At the Stillinger-Weber (force field) level, HgZnS2 in R3m shows an average volume per atom of 22.3 A^3/atom.
At the r²SCAN level, tetragonal GaAlSc6O in No. 119 shows an average volume per atom of 18.8 A^3/atom.